Ge2HfO8Zr (space group I-4m2, no. 119), (001) plane strained biaxially by -3% by SevenNet-l3i5 (machine-learned potential) -> energy relative to the unstrained cell 24.45 meV/atom, mean in-plane stress, positive in tension -11.43 GPa
β-Ga2O3 (space group C2/m), +1% uniaxial strain along [010] by SevenNet-0+D3(BJ) (machine-learned potential) -> energy relative to the unstrained cell 0.734 meV/atom, uniaxial stress, positive in tension 2.175 GPa
Br3Cl3Cs2Zn2 (space group P-6m2, no. 187), (10-10) biaxial strain, ε∥ = +2.4%, ε⊥ = 0 by PET-OMat-S (machine-learned potential) -> energy relative to the unstrained cell 3.842 meV/atom, mean in-plane stress, positive in tension 0.754 GPa
Co11Ru (space group Pmm2, no. 25), (001) biaxial strain, ε∥ = -3%, ε⊥ = 0 by MACE-MPA-0 (machine-learned potential) -> energy relative to the unstrained cell 34.87 meV/atom, mean in-plane stress, positive in tension -18.48 GPa
Bi7Sb (space group R3m, no. 160), under uniaxial strain of +2% in the [0001] direction, other dimensions fixed by r²SCAN -> energy relative to the unstrained cell 1.197 meV/atom, uniaxial stress, positive in tension 0.530 GPa
S2W, 2D sheet, +2% in-plane biaxial strain by PET-OMat-S+D3(BJ) (machine-learned potential) -> energy relative to the unstrained cell 11.80 meV/atom, mean in-plane stress, positive in tension 3.184 N/m
BaSe3 (space group P-421m, no. 113), uniaxial strain ∥ [100]: +3% by PBEsol -> energy relative to the unstrained cell 2.562 meV/atom, uniaxial stress, positive in tension 1.013 GPa
δ-MoN (space group P63mc, no. 186), (0001) biaxial strain, ε∥ = +2%, ε⊥ = 0 by PBE (remark: doubtful) -> energy relative to the unstrained cell 16.57 meV/atom
SZn (space group P63mc, no. 186), (0001) plane strained biaxially by +3% by Stillinger-Weber (force field) -> energy relative to the unstrained cell 10.41 meV/atom, mean in-plane stress, positive in tension 3.038 GPa
Sc4InN5 (space group C2/m), -2% uniaxial strain along [100] by PET-OMat-S (machine-learned potential) -> energy relative to the unstrained cell 4.990 meV/atom, uniaxial stress, positive in tension -6.750 GPa
Ba2O6SnTi (space group Fm-3m, no. 225), (001) biaxial strain, ε∥ = +2%, ε⊥ = 0 by PET-OMAD-S (machine-learned potential) -> energy relative to the unstrained cell 11.69 meV/atom, mean in-plane stress, positive in tension 6.689 GPa
NiAg (space group R-3m), +3% biaxial strain in the (11-20) plane by PBEsol (remark: doubtful: it includes the strain energy of another functional's geometry) -> energy relative to the unstrained cell 42.88 meV/atom
Ba2LaO6Ru (space group P-1, no. 2), uniaxial strain ∥ [100]: +1% by SevenNet-0 (machine-learned potential) (remark: doubtful) -> energy relative to the unstrained cell 0.002 meV/atom, uniaxial stress, positive in tension 0.035 GPa
cuprite-type Ag2O, (110) plane strained biaxially by +0.8% by MACE-MPA-0+D3(BJ) (machine-learned potential) -> energy relative to the unstrained cell -0.009 meV/atom, mean in-plane stress, positive in tension -0.010 GPa
PbSiGe2 (space group P-4m2), -1.2% uniaxial strain along [100] by LDA -> energy relative to the unstrained cell 1.176 meV/atom, uniaxial stress, positive in tension -1.252 GPa
YGa2AlN4 (space group Pm), -1.6% uniaxial strain along [100] by PET-OMat-S (machine-learned potential) -> energy relative to the unstrained cell 1.869 meV/atom, uniaxial stress, positive in tension -2.835 GPa
SiGe3 (space group P-4m2), -3% biaxial strain in the (001) plane by PBEsol -> energy relative to the unstrained cell 18.41 meV/atom, mean in-plane stress, positive in tension -4.662 GPa
AlN (space group F-43m), -0.8% biaxial strain in the (110) plane by PBE+D3 -> energy relative to the unstrained cell 1.923 meV/atom, mean in-plane stress, positive in tension -3.707 GPa
tetragonal BaO3Ti, uniaxial strain ∥ [100]: +1% by r²SCAN -> energy relative to the unstrained cell 0.872 meV/atom, uniaxial stress, positive in tension 2.149 GPa
SSeZn2 (space group P3m1, no. 156), uniaxial strain ∥ [0001]: -1.5% by Stillinger-Weber (force field) -> energy relative to the unstrained cell 1.679 meV/atom, uniaxial stress, positive in tension -1.671 GPa
InN2Sc (space group R-3m, no. 166), under uniaxial strain of -4.5% in the [0001] direction, other dimensions fixed by HSE03 (remark: doubtful: it includes the strain energy of another functional's geometry) -> energy relative to the unstrained cell 36.82 meV/atom
Br3CsHg (space group Pm-3m, no. 221), uniaxial strain ∥ [111]: -3% by LAK -> energy relative to the unstrained cell 2.478 meV/atom, uniaxial stress, positive in tension -0.706 GPa
CCrNTi (space group Pmmm, no. 47), (001) plane strained biaxially by +1.2% by PET-OMat-S (machine-learned potential) -> energy relative to the unstrained cell 4.190 meV/atom, mean in-plane stress, positive in tension 5.904 GPa
AlIn3O6 (space group R3, no. 146), (0001) biaxial strain, ε∥ = +2.4%, ε⊥ = 0 by MACE-MPA-0 (machine-learned potential) -> energy relative to the unstrained cell 17.43 meV/atom, mean in-plane stress, positive in tension 9.261 GPa